DFT results

At the r²SCAN level, CaErGa [Pnma, orthorhombic] shows a ρ of 5.71 g/cc, an energy relative to competing phases of 23 meV per atom and a density of states at the Fermi level of 0.01 per eV per atom.

According to r²SCAN, GeAs<sub>2</sub>Te<sub>2</sub> [P2<sub>1</sub>/m, monoclinic] has a ρ of 5.68 g/cc, a cohesive energy of 2.80 eV/atom and a density of states at the Fermi level of 0.114 per eV per atom.

At the r2SCAN+rVV10 level, CsHgCl<sub>3</sub> [I4/mcm, tetragonal] shows a ρ of 4.85 g/cc, an energy relative to competing phases of -8 meV per atom and a cohesive energy of 2.59 eV/atom.

According to r2SCAN+rVV10, Lu2RhCl2 [P-3m1] has a ρ of 7.49 g/cc, an energy relative to competing phases of 139 meV per atom, a cohesive energy of 5.20 eV/atom and a density of states at the Fermi level of 0.44 per eV per atom.

At the r²SCAN level, LiHfF<sub>5</sub> [I-4, tetragonal] shows a ρ of 4.77 g/cc.

According to r2SCAN+rVV10, CaSiP<sub>2</sub> [I-42d, tetragonal] has a ρ of 2.53 g/cc and a cohesive energy of 4.33 eV/atom.

According to r2SCAN+D4, Y<sub>2</sub>ONCl [I-4m2, tetragonal] has a ρ of 4.16 g/cc.

At the r2SCAN+rVV10 level, ScTeCl [P4<sub>2</sub>/mmc, tetragonal] shows a ρ of 3.84 g/cc, an energy relative to competing phases of 46 meV per atom and a cohesive energy of 4.55 eV/atom.

According to r²SCAN, KCu2GaS3 [Ama2] has a ρ of 3.87 g/cc, an energy relative to competing phases of 110 meV per atom and a cohesive energy of 3.61 eV/atom.

According to r2SCAN+rVV10, Ge3TeI2Br2 [Cm] has a ρ of 5.05 g/cc and a cohesive energy of 2.88 eV/atom.

According to optB86b-vdW, Bi<sub>2</sub>ClF<sub>5</sub> [Cm, monoclinic] has a ρ of 6.81 g/cc.

In the lab, Rb2LiYBr6 (phase not stated) shows a density of 3.8 g/cm³ (Ce-doped). According to r²SCAN, Rb<sub>2</sub>LiYBr<sub>6</sub> [I4/m, tetragonal] has a ρ of 3.79 g/cc, an energy relative to competing phases of -2 meV per atom and a cohesive energy of 3.56 eV/atom.

According to r2SCAN+rVV10, Ge<sub>2</sub>SeBr<sub>2</sub> [Cm, monoclinic] has a ρ of 4.77 g/cc, an energy relative to competing phases of 50 meV per atom and a cohesive energy of 3.14 eV/atom.

At the r2SCAN+rVV10 level, Zr<sub>2</sub>TiBeN [Cmcm, orthorhombic] shows a ρ of 5.68 g/cc, an energy relative to competing phases of 29 meV per atom, a cohesive energy of 6.04 eV/atom and a density of states at the Fermi level of 0.58 per eV per atom.

According to r2SCAN+rVV10, Li<sub>5</sub>InO<sub>4</sub> [I-42m, tetragonal] has a ρ of 3.56 g/cc, an energy relative to competing phases of 78 meV per atom and a cohesive energy of 4.14 eV/atom.

According to r2SCAN+rVV10, BaGa<sub>2</sub>Te<sub>4</sub> [Cccm, orthorhombic] has a ρ of 5.35 g/cc, an energy relative to competing phases of -47 meV per atom and a cohesive energy of 3.55 eV/atom.

At the r²SCAN level, antiperovskite Sc<sub>3</sub>InC [Pm-3m, cubic] shows a ρ of 4.62 g/cc, an energy relative to competing phases of -174 meV per atom and a density of states at the Fermi level of 0.07 per eV per atom.

At the r2SCAN+U level, Li3Ni5FeO9 [C2/m] shows a ρ of 5.42 g/cc, an energy relative to competing phases of 20 meV per atom and a density of states at the Fermi level of 0.07 per eV per atom.

According to r²SCAN, Ir<sub>2</sub>H [P-31m, trigonal] has a ρ of 20.52 g/cc, an energy relative to competing phases of 410 meV per atom, a cohesive energy of 5.12 eV/atom and a density of states at the Fermi level of 1.08 per eV per atom.

At the r²SCAN level, LiCaNb [P4/nmm, tetragonal] shows a ρ of 3.05 g/cc and a cohesive energy of 3.22 eV/atom.

At the r2SCAN+rVV10 level, Sr<sub>3</sub>SnTe<sub>4</sub> [Cm, monoclinic] shows a ρ of 5.12 g/cc and a cohesive energy of 3.99 eV/atom.

At the r²SCAN level, Ag2AuI3 [P3m1] shows a ρ of 6.29 g/cc, an energy relative to competing phases of 66 meV per atom and a cohesive energy of 2.33 eV/atom.

According to r²SCAN, KSmHf2O6 [Pmc21] (no spin) has a ρ of 8.00 g/cc.

At the r²SCAN level, Zr<sub>7</sub>B<sub>10</sub>N<sub>2</sub> [P-6m2, hexagonal] shows a ρ of 6.34 g/cc, an energy relative to competing phases of 25 meV per atom, a cohesive energy of 7.08 eV/atom and a density of states at the Fermi level of 0.23 per eV per atom.

According to r2SCAN+rVV10, AgHg2SbF6 [R-3] has a ρ of 7.97 g/cc, an energy relative to competing phases of 21 meV per atom, a cohesive energy of 3.09 eV/atom and a density of states at the Fermi level of 0.08 per eV per atom.

According to r2SCAN+rVV10, CsSiPTe [C2/m] has a ρ of 3.78 g/cc and a cohesive energy of 3.45 eV/atom.

At the r²SCAN level, TaNbSn [P3<sub>1</sub>12, trigonal] shows a ρ of 11.33 g/cc, an energy relative to competing phases of 52 meV per atom, a cohesive energy of 5.93 eV/atom and a density of states at the Fermi level of 0.38 per eV per atom.

At the GGA-PBEsol level, IrGaSi [F-43m, cubic] shows a ρ of 10.03 g/cc and a density of states at the Fermi level of 0.55 per eV per atom.

According to r²SCAN, Zn2AuAlSe4 [I-4] has a ρ of 5.93 g/cc, an energy relative to competing phases of 72 meV per atom and a cohesive energy of 3.21 eV/atom.

According to r²SCAN, YFe<sub>2</sub>SiC [Cmcm, orthorhombic] has a ρ of 5.89 g/cc, an energy relative to competing phases of -16 meV per atom, a cohesive energy of 5.59 eV/atom and a density of states at the Fermi level of 0.35 per eV per atom.

At the r2SCAN+rVV10 level, K3BeF5 [I4/mcm] shows a ρ of 2.80 g/cc, an energy relative to competing phases of -6 meV per atom and a cohesive energy of 4.51 eV/atom.

At the r²SCAN level, Ni2AlSi [P21] shows a ρ of 6.25 g/cc, an energy relative to competing phases of 12 meV per atom, a cohesive energy of 4.96 eV/atom and a density of states at the Fermi level of 0.36 per eV per atom.